DFT results

amorphous indium gallium zinc oxide with an atomic ratio of In:Ga:Zn = 3:2:1, Ga atom (neighbours O at 1.85, 1.85 and 1.90 Å; nearest metal Ga at 3.03 Å; 2.02 Å from the defect) with the most spin in its sphere at an O vacancy holding one H (charge 0; as H on metal; the missing O was bonded to 2 In, 1 Ga and 1 Zn; nearest metals Zn at 1.9 Å, Ga at 2.0 Å, In at 2.5 Å, In at 3.0 Å and In at 3.6 Å) by r2SCAN (remark: not checked against measurements; a learned potential made the glass; it may ionize in a larger cell; this method's Ga and In couplings were 30 to 70% too small in two measured radicals; the isotropic part lacks core polarization; this form is never the stable one in HSE06) → isotropic ⁶⁹Ga hyperfine coupling 2537 MHz, principal ⁶⁹Ga hyperfine value (smallest in size) 2474 MHz, principal ⁶⁹Ga hyperfine value (middle in size) 2476 MHz, principal ⁶⁹Ga hyperfine value (largest in size) 2662 MHz
gas-phase dissociative ionization e⁻ + TiPh(OMe)3 → TiPh(OMe)2 + OCH3⁺ (rearranged) + 2 e⁻ by ωB97M-V//ωB97X-D3(BJ) (remark: not checked against measurements) → thermochemical threshold energy at 0 K 11.29 eV
Bi at the [11̄0] Σ11 (332) symmetric tilt grain boundary in bcc Mo, area per solute atom of 0.93 nm² by r2SCAN (remark: only its sign was checked against measurements) → Rice-Wang change in the work of separation per solute atom (negative if embrittling) (solute left where the cleavage finds it) -2.22 eV, change in the work of separation per area (solute left where the cleavage finds it) -0.38 J/m²
TiRu (Pm3̄m), Mn on the Ru site (MnRu) by r2SCAN (remark: not checked against measurements) → solution energy (against bulk Mn and bulk Ru) 1.18 eV